| Formula | Space group | System | Method | Remark | Result |
|---|---|---|---|---|---|
| AlNi | Pm3̄m, #221 | titanium atoms randomly occupying aluminum lattice sites, 2.8 defects per 100 lattice sites, i.e. 6% of the Al sublattice | r²SCAN on PBEsol geometries | - | N(EF) 0.39 states/(eV atom) |
| low quartz (O₂Si) | - | Sn_Si–S_O, charge +3, spin 1/2, about C1 symmetry, nucleus: Sn with 3 O at 1.91 to 2.24 Å and 1 Si at 2.62 Å, part of the defect, 3.54 Å from the atom with the most spin | HSE06 | the isotropic part lacks core polarization | smallest-magnitude ¹¹⁹Sn A-tensor principal component -0.75 MHz; intermediate-magnitude principal value of the ¹¹⁹Sn hyperfine tensor -1.17 MHz; largest-magnitude ¹¹⁹Sn A-tensor principal component -6.39 MHz |
| an O vacancy with added N near the interface of amorphous HfO2 on amorphous SiO2 (model 2) | - | 1.0 Å into the amorphous HfO2 from interface 1 | TASK | one site in one model; the same calculation in HSE06 missed its lab check | thermodynamic transition level ε(+2/0) relative to the valence band maximum of amorphous HfO₂ 1.24 eV; thermodynamic transition level ε(0/-1) relative to the valence band maximum of amorphous HfO₂ 1.29 eV |
| Si | - | Cᵢ–Al_Si, spin state with total moment 1 μB for defect charge 0 and 0 μB for defect charge -1, metastable form of the defect at charge 0 | HSE06 | such energies were too low in their lab check | vertical emission energy for radiative electron capture at charge state 0 0.38 eV; vertical electron photoionization energy of the defect in charge state -1 0.59 eV; vertical emission energy for radiative capture of a hole by the defect in charge state -1 0.55 eV; vertical valence-band-to-defect transition energy, initial charge 0 0.76 eV |
| Ga₂O₃ in the amorphous state | - | O atom (neighbours Ga at 1.90 Å (which has 4 O), Ga at 1.94 Å (4 O), Ga at 1.98 Å (5 O); 1.47 Å from the defect) at an O vacancy (charge +2; the missing O was bonded to 4 Ga; nearest metals Ga at 2.1 Å, Ga at 2.1 Å, Ga at 2.3 Å, Ga at 2.4 Å and Ga at 3.1 Å) | r²SCAN with a full core hole | such values missed their lab check; a learned potential made the glass | oxygen K-edge absorption threshold shift ΔE relative to the same atom in the absence of the defect 0.11 eV; O K-edge XANES centroid shift (same atom, with defect minus without) -0.14 eV |
| bromellite (BeO) | - | Br_O | HSE06 | a further charge may be stable; this method missed its lab check | highest stable charge state 1 e; lowest stable charge state -1 e |
| interstitial gallium near the interface between amorphous Al₂O₃ and the underlying amorphous InGaZn₄O₇ | - | 0.2 Å into the amorphous Al2O3 from interface 1, bonded to 4 O at charge +3, bonded to 3 O + 2 Zn at charge +1, Fermi level at the VBM of amorphous InGaZn4O7, against α-Ga | r²SCAN | one site in one model; not checked against measurements | ΔEf, charge state +1 -0.82 eV |
| amorphous multicomponent oxide with In, Ga and Zn cations in a mole ratio of 3:2:1 | - | O atom (bonded to 1 Ga and 3 Zn at 1.88 to 2.05 Å), defect-free, melt-quenched sample 8 | r²SCAN with semicore states | such values missed their lab check; a learned potential made the glass | ¹⁷O QCC (C_Q) -2.16 MHz |
| initially bare Mo(110), then modified (added Cl: 1.2 per nm²) | - | recoil ejection of Cl from the surface, kick along the outward normal to the Cl atom, which has 3 Cl-Mo bonds to the surface and is outermost, 0.84 nm² cell at 0 K | r²SCAN molecular dynamics | this method missed its lab check on differences between elements' cohesive energies; from the kinematics of one elastic head-on hit from behind, so not a sputtering threshold | lowest helium ion kinetic energy that can impart the threshold recoil 12.4 eV; lowest neon ion kinetic energy that can impart the threshold recoil 4.88 eV; lowest argon ion kinetic energy that can impart the threshold recoil 4.53 eV; lowest krypton ion kinetic energy that can impart the threshold recoil 5.40 eV; lowest xenon ion kinetic energy that can impart the threshold recoil 6.74 eV; electron beam energy at the knock-on threshold 68.4 keV |
| NaCl-type Zn₀.₆₇Mg₀.₃₃O with Ca substituting 4.17% of the cations | - | relaxed lattice parameters and positions (zero stress), one Zn₃₀Mg₁₆Ca₂O₄₈ SQS, no configurational averaging | r²SCAN | the same calculation in r2SCAN+rVV10 missed its lab check | relative energy (wurtzite phase = 0) 48.9 meV per formula unit |
| subsurface F interstitial in Cu(100) | - | most stable subsurface site at depths of 2.15 to 4.3 Å, 1.7 F per nm² | rev-vdW-DF2 | - | frequency ν of the softest of the three localized F modes with the host held fixed 253 cm^-1; middle of the three vibrational frequencies of F (host atoms fixed) 261 cm^-1; F local vibrational mode (LVM) frequency, highest of three, host frozen 312 cm^-1 |
| clean 4H-SiC(112̄0) surface | - | surface C atom (bonded to 3 Si, and to C of the adsorbate; level with the adsorbate-free surface's top heavy atom) beside intact adsorbed aniline, 0.93 nm⁻² coverage | r²SCAN on r²SCAN+rVV10 geometries | - | ground-state Bader charge of C -2.00 e; final-state Bader charge of C, including the core-hole charge -1.96 e |
| P-covered (5.5 atoms/nm²), Al/Co-terminated CoAl(110) surface with one Cl adatom added | - | supercell area of 0.91 nm² | rev-vdW-DF2 | - | shortest Cl–Al bond length between adsorbate and surface 2.34 Å; shortest Cl–Co bond length between adsorbate and surface 2.35 Å |
| Ni₂Si | Pnma, #62 | vacancy-assisted magnesium migration, Ni-site species + V_Ni pair, cell setting with b < a < c | RPBE on r²SCAN geometries | not checked against measurements; activation energies built on it missed their lab check | migration barrier Em (∥ [100]) 1.42 eV; upper estimate of the hopping barrier for two-dimensional migration within the (001) plane 1.46 eV; upper bound on the migration barrier for three-dimensional diffusion 1.75 eV; energy of the highest solute–vacancy exchange transition state above the lowest-energy solute–vacancy pair 1.29 eV |
| clean InP(110) surface | - | etch step *PH + HCl(g) → Cl (on 1 In) + *PH-H (HCl splitting its H-Cl bond; once the site has reacted with 1 HCl), cell area 1.47 nm² | rev-vdW-DF2//r²SCAN+rVV10 | not checked against measurements; other bonds change too | E_product,min − E_reactants for the same dissociation, product bonding not necessarily as written -0.71 eV |
| amorphous multicomponent oxide with In, Ga and Zn cations in a mole ratio of 1:3:6 | - | Zn atom (bonded to 4 O; 2.81 Å from the defect) at an O vacancy (charge +2; the missing O was bonded to 1 Ga and 3 Zn; nearest metals Zn at 1.7 Å, Ga at 2.3 Å, Ga at 2.6 Å, Zn at 2.8 Å and Zn at 2.8 Å) | HSE06 on r²SCAN geometries | such values missed their lab check; a learned potential made the glass; includes a lasting rearrangement of the glass; the sign means little, as η is near 1 | ⁶⁷Zn C_Q -28.3 MHz |